Compound; Symmetry; Theory; Calculated band gap with spin-orbit coupling [eV]
InAlSn; F-43m; DFT-HSE06; 0.00
BiAs; Fm-3m; DFT-HSE06; 0.12
Mg2Pt9Sn; P4/mmm; DFT-r2SCAN; 0.00
tetragonal Ca4RhAu; P4/mmm; DFT-r2SCAN; 0.00